First-principles data

Within HSE06 ΔSCF on r2SCAN+rVV10 geometries, an Al atom (bonded to 3 C, and to N of the surface) of intact adsorbed AlMe3 on bare AlN(10-10) (coverage 1.08 per nm²) (remark: not checked against measurements; at best metastable, as a reacted form is lower) is found to have an Al 2p3/2 core-level shift vs. Al bonded to 3 C in gas-phase Al(CH3)3 of -1.57 eV.
an isolated slab with 6 metal-atom layers built from bulk ferroelectric Pca21 ZrO2 in the (010) orientation (polar axis [001], HF-covered surfaces (1 HF/27 Å² each)) was studied in PBEsol on r2SCAN+rVV10 geometries (remark: not checked against measurements), where its specific surface energy (mean of both faces, relative to the crystal and free HF at 0 K) equals 0.42 J m⁻², its energy above the monoclinic bulk (space group P21/c), with HF referenced to the free molecule at 0 K equals 170.6 meV per cation, its E_rel of the parent crystal (reference: bulk monoclinic P21/c) equals 52.3 meV per cation and its total-energy change on adsorption per HF added to the pristine slab (negative if stabilizing) equals -2.150 eV.